Crystal & Symmetry & Method & mh* (ab plane) [m_0] & Hole eff. mass (c direction) [m_0] \\
\hline
Bi2GeTe4 & #166 & r²SCAN+rVV10 & 0.18 & 1.1 \\
NaDyTe2 & #166 & r²SCAN+rVV10 & 0.37 & 2.4 \\